{"formula": "α-cristobalite SiO2(101) slab with 4.9 single Si–OH groups per square nanometer of surface", "case": "reaction O-SiH2(SiH3)* + NH3 → O-SiH2(NH2)* + SiH4 (co-reactant's ligand exchange; following O-H* + Si3H8 → O-SiH2(SiH3)* + SiH4; the grafted Si is bonded to one O of the surface), 1.63 nm² cell", "xc": "transition-state theory on r2SCAN+rVV10", "remark": "this method missed its lab check on barriers; a higher saddle may lie on the way", "log_10 k(300 °C) for barrier crossing by the adsorbed reactant (k in s⁻¹)": -2.3, "log_10 k(400 °C) for barrier crossing by the adsorbed reactant (k in s⁻¹)": -0.2}